First-principles data

## wurtzite AlN, (V(N) + Be(Al)) complex, charge +1, spin 1/2, about Cs symmetry, nucleus: Al with 4 N at 1.88 to 1.91 Å, 3.0 Å from the atom with the most spin, mean of 2 alike
PBEsol on HSE06 geometries results
remark: the sign means little, as η is near 1
quadrupole coupling eQVzz/h of ²⁷Al: -2.66 MHz